DFT results

Within AM05, Mg2Zn2S3Se (space group P4/mmm) is found to have an elastic stiffness c33 of 159.6 GPa, an elastic stiffness c44 of 47.71 GPa, a νH of 0.232, a polycrystalline longitudinal sound velocity of 5.960 km s⁻¹, an isotropic aggregate VS of 3.523 km s⁻¹ and a Debye temperature derived from elastic moduli of 445.4 K.

Within DFT-r2SCAN, Ba2SrGaO (space group P4/mmm) is found to have an elastic stiffness c33 of 71.03 GPa, an elastic stiffness c44 of 23.81 GPa, a νH of 0.257, a polycrystalline longitudinal sound velocity of 3.678 km s⁻¹, an isotropic aggregate VS of 2.105 km s⁻¹ and a Debye temperature derived from elastic moduli of 223.2 K.